Simulation summary

compound  symmetry  functional  DOS within ~0.2 eV of EF [states/eV per atom]  Hill shear modulus [GPa]  VRH-averaged elastic modulus E [GPa]  elastic tensor component C11 [GPa]  elastic tensor component C12 [GPa]  elastic tensor component C44 [GPa]
cubic V3PtN  Pm-3m, cubic  DFT-PBEsol  0.911  139.1  356.6  486.3  166.5  126.6